Within PBEsol, calcium thioaluminate (Cccm, orthorhombic) (remark: doubtful) is found to have a hole conductivity effective mass (directional harmonic mean) of 0.746 m_e.
CuAgZnGeS<sub>4</sub> (I-4, tetragonal) was studied in PBEsol, where its hole conductivity effective mass (directional harmonic mean) equals 0.205 m_e, its Voigt–Reuss–Hill shear modulus equals 27.50 GPa, its Young's modulus (Voigt–Reuss–Hill average) equals 73.83 GPa, its highest zone-center phonon frequency of the computed cell equals 361.6 cm⁻¹, its energy of mixing ΔE<sub>mix</sub> (reference states: Cu<sub>2</sub>ZnGeS<sub>4</sub> and Ag<sub>2</sub>ZnGeS<sub>4</sub>, both in space group I-42m) equals 7.532 meV atom⁻¹ and its ν (Hill average) equals 0.342.
ScIn<sub>2</sub>AlN<sub>4</sub> (Pmm2, orthorhombic) was studied in r²SCAN+D3(BJ)-ATM, where its hole conductivity effective mass (directional harmonic mean) equals 0.533 m_e.
Ba2CdO3 (Immm) was studied in PBEsol+U, where its hole conductivity effective mass (directional harmonic mean) equals 1.219 m_e.
Within LDA, CsAgAu2Se2 (C2/m) is found to have a hole conductivity effective mass (directional harmonic mean) of 0.345 m_e.
Within GLLB-SC, Be2Zn4S2TeSe3 (C2) is found to have a hole conductivity effective mass (directional harmonic mean) of 0.364 m_e.
Within r2SCAN, YAgO<sub>2</sub> (P2/m, monoclinic) is found to have a hole conductivity effective mass (directional harmonic mean) of 1.588 m_e.
Within PBEsol, Al<sub>3</sub>As<sub>2</sub>Sb (Imm2, orthorhombic) (remark: doubtful) is found to have a hole conductivity effective mass (directional harmonic mean) of 0.216 m_e.
In5P4As (I-4m2) was studied in mTASK, where its hole conductivity effective mass (directional harmonic mean) equals 0.189 m_e.
Within PBEsol, Sb<sub>2</sub>OSe<sub>2</sub> (Cmc2<sub>1</sub>, orthorhombic) is found to have a hole conductivity effective mass (directional harmonic mean) of 0.442 m_e and a highest zone-center phonon frequency of the computed cell of 469.7 cm⁻¹.
Within optB88-vdW, Sr<sub>2</sub>CaF<sub>6</sub> (Immm, orthorhombic) (remark: doubtful) is found to have a hole conductivity effective mass (directional harmonic mean) of 2.442 m_e.
Ca<sub>2</sub>Zn<sub>2</sub>OSe<sub>2</sub>F<sub>2</sub> (I4/mmm, tetragonal) was studied in TASK (remark: doubtful), where its hole conductivity effective mass (directional harmonic mean) equals 1.200 m_e.
Mg<sub>2</sub>CdSe<sub>2</sub>Te (Cmc2<sub>1</sub>, orthorhombic) was studied in r2SCAN, where its hole conductivity effective mass (directional harmonic mean) equals 0.559 m_e.
Within WC, KAlTe<sub>2</sub> (C2, monoclinic) is found to have a hole conductivity effective mass (directional harmonic mean) of 1.209 m_e.
Rb<sub>2</sub>In<sub>2</sub>SiGe<sub>3</sub>O<sub>12</sub> (P1, triclinic) was studied in r2SCAN (remark: doubtful), where its hole conductivity effective mass (directional harmonic mean) equals 4.125 m_e.
Within GLLB-SC, Mg<sub>5</sub>ZnTe<sub>3</sub>Se<sub>3</sub> (R3, rhombohedral) is found to have a hole conductivity effective mass (directional harmonic mean) of 0.484 m_e.
CsInS<sub>2</sub> (I-4m2, tetragonal) was studied in PBEsol (remark: doubtful), where its hole conductivity effective mass (directional harmonic mean) equals 1.234 m_e.
LiRhSe2 (R-3m) was studied in PBEsol, where its hole conductivity effective mass (directional harmonic mean) equals 1.795 m_e, its Voigt–Reuss–Hill shear modulus equals 25.83 GPa, its Young's modulus (Voigt–Reuss–Hill average) equals 67.57 GPa, its elastic constant C<sub>11</sub> equals 132.9 GPa and its elastic constant C<sub>12</sub> equals 53.91 GPa.
NaBaAlH<sub>6</sub> (F-43m, cubic) was studied in EV93, where its hole conductivity effective mass (directional harmonic mean) equals 0.938 m_e.
CaMgGe (F-43m, cubic) was studied in PBEsol, where its hole conductivity effective mass (directional harmonic mean) equals 1.060 m_e, its Voigt–Reuss–Hill shear modulus equals 30.76 GPa, its Young's modulus (Voigt–Reuss–Hill average) equals 74.90 GPa, its elastic constant C<sub>11</sub> equals 98.36 GPa and its elastic constant C<sub>12</sub> equals 17.09 GPa.
Be4Si3CN8 (C2) was studied in mBJ, where its hole conductivity effective mass (directional harmonic mean) equals 1.264 m_e.
TaRhPb (F-43m) was studied in r2SCAN, where its hole conductivity effective mass (directional harmonic mean) equals 0.533 m_e.
Within PBEsol, MgAs2O6 (C2/m) is found to have a hole conductivity effective mass (directional harmonic mean) of 2.933 m_e, a Voigt–Reuss–Hill shear modulus of 36.15 GPa, a Young's modulus (Voigt–Reuss–Hill average) of 87.94 GPa, a ν (Hill average) of 0.216 and a longitudinal sound velocity v<sub>l</sub> (polycrystalline) of 4.996 km/s.
BaSr2BPO3 (P63mc) was studied in r²SCAN+D3(BJ) (remark: doubtful), where its hole conductivity effective mass (directional harmonic mean) equals 1.073 m_e.